Calculated properties

HSE06+D3 gives cubic Na₃SeF (space group No. 221) a magnetic moment of 0.0 μB per atom.
rev-vdW-DF2 gives hexagonal LiB₃N₃Br (space group No. 174) a magnetic moment of 0.0 μB per atom.
r2SCAN meta-GGA gives monoclinic Rb₂GeSe₃ (space group No. 12) a magnetic moment of 0.0 μB per atom.
r2SCAN meta-GGA gives orthorhombic KBa₂Ge₂Cl (space group No. 65) a magnetic moment of 0.0 μB per atom.
r2SCAN meta-GGA gives orthorhombic MgNiCu₄H₄ (space group No. 65) a magnetic moment of 0.0 μB per atom.
r2SCAN meta-GGA predicts that monoclinic BeCN₂ (space group No. 7) has a magnetic moment of 0.0 μB per atom.
r2SCAN meta-GGA gives cubic PtSi (space group No. 198) a magnetic moment of 0.0 μB per atom.
r2SCAN meta-GGA gives monoclinic RbCr₃As₃ (space group No. 11) a magnetic moment of 0.3 μB per atom.
r2SCAN+rVV10 gives orthorhombic Tl₂PtS₂ (space group No. 36) a magnetic moment of 0.0 μB per atom.
HSE06 hybrid DFT gives monoclinic LiHg₂TaF₈ (space group No. 15) a magnetic moment of 0.0 μB per atom.
r2SCAN+rVV10 gives BaSn3 (space group P63/mmc) a magnetic moment of 0.0 μB per atom.
r2SCAN meta-GGA gives trigonal Li₅NCl₂ (space group No. 164) a magnetic moment of 0.0 μB per atom.
r2SCAN+rVV10 predicts that epsilon-MoO₃ has a magnetic moment of 0.0 μB per atom.
r2SCAN meta-GGA gives tetragonal SrCu₂Ge₂ (space group No. 139) a magnetic moment of 0.0 μB per atom.
r2SCAN meta-GGA gives monoclinic V₁₄OsSb (space group No. 12) (remark: the magnetic order is undecided) a magnetic moment of 0.1 μB per atom.
DFT (PBEsol) predicts that tetragonal BaMo₂P₂ (space group No. 139) has a magnetic moment of 0.0 μB per atom.
r2SCAN+rVV10 gives cubic Li₄Ga₃Si₃O₁₂Cl (space group No. 218) a magnetic moment of 0.0 μB per atom.
r2SCAN+rVV10 gives tetragonal Li₇BaCd (space group No. 123) a magnetic moment of 0.0 μB per atom.
r2SCAN+rVV10 gives trigonal TiV₄B₄P₃ (space group No. 156) a magnetic moment of 0.0 μB per atom.
r2SCAN meta-GGA gives trigonal Th₂PON (space group No. 156) a magnetic moment of 0.0 μB per atom.
r2SCAN+rVV10 predicts that orthorhombic Ca₂SnS₄ (space group No. 62) has a magnetic moment of 0.0 μB per atom.
r2SCAN meta-GGA gives tetragonal BaPd₂Si₂ (space group No. 129) a magnetic moment of 0.0 μB per atom.
r2SCAN meta-GGA gives tetragonal LiPbSn₂ (space group No. 123) a magnetic moment of 0.0 μB per atom.
r2SCAN meta-GGA gives cubic La₆PbBi (space group No. 225) a magnetic moment of 0.0 μB per atom.